Simulation summary

| Compound | Symmetry | Case | Theory | Density of states within about 0.4 eV of the Fermi level [states/eV per atom] |
|---|---|---|---|---|
| Ba7Ca | Fm-3m, No. 225 | neutral Ba antisite on the Ca site, 32 atoms/cell | r²SCAN | 1.685 |